SrY2Te4 in R-3m was studied in DFT-PBE, where its energy of formation equals -1.5 eV/atom.
Within LDA against the same mixture, Ra2BaPtPo2 in #164 (compare: mixture) is found to have an energy in LDA above the mixture of its competing phases of 101 meV per atom.